Calculated properties

[harmonic transition-state theory on r²SCAN+rVV10//rev-vdW-DF2] cyclo[C(CH2CH3)(SiH2)CHCHCHCH]* → cyclo[C(CH2CH3)(SiH)CHCHCHCH]* + H* on δ-Ni2Si(100) with Ni termination, lattice axes ordered b < a < c (remark: the same calculation in rev-vdW-DF2 missed its lab check on barriers): log10 of the forward rate constant in s⁻¹ (200 °C) = 11.9, log10 of the forward rate constant in s⁻¹ (300 °C) = 12.2, log10 of the forward rate constant in s⁻¹ (400 °C) = 12.4, log10 of the backward rate constant in s⁻¹ (300 °C, per site at unit coverages) = 11.4
[scalar-relativistic Hartree-Fock] an isolated pair of neutral He and Lu atoms, lowest electronic state found, relative to the separate atoms (remark: not checked against measurements): interaction energy (2.4 Å apart) = 0.301 eV, interaction energy (2.6 Å apart) = 0.210 eV, interaction energy (2.8 Å apart) = 0.142 eV, interaction energy (3 Å apart) = 0.092 eV, interaction energy (3.25 Å apart) = 0.048 eV
[PBEsol ΔSCF on r²SCAN+rVV10 geometries] α-cristobalite SiO2(101) with 4.9 single silanols per nm², surface O atom (bonded to Si, and to Sn of the adsorbate; 0.4 Å below the adsorbate-free surface's top heavy atom) beside the adsorbed product of the step O-Sn(NMe2)3* + NH3 → O-Sn(NH2)(NMe2)2* + HNMe2 (earlier: Sn(NMe2)4 binds at O-H and loses NMe2 as HNMe2), coverage 0.61 per nm² (remark: its lab check passed, but had no case like this; the product may have lower forms): core-level O 1s binding energy (from the vacuum level of the adsorbate-free surface, calibrated to one measured line) = 536.88 eV, core-level O 1s binding-energy shift (relative to the substrate's own line) = -1.06 eV
[harmonic transition-state theory on RPBE//rev-vdW-DF2] surface reaction C2H2(ads) + O(ads) → CHC(ads) + OH(ads) on Rh(211): log10 of the forward rate constant in s⁻¹ (200 °C, per site at unit coverages) = 0.7, log10 of the forward rate constant in s⁻¹ (300 °C, per site at unit coverages) = 2.9, log10 of the forward rate constant in s⁻¹ (400 °C, per site at unit coverages) = 4.4, log10 of the backward rate constant in s⁻¹ (300 °C, per site at unit coverages) = -2.6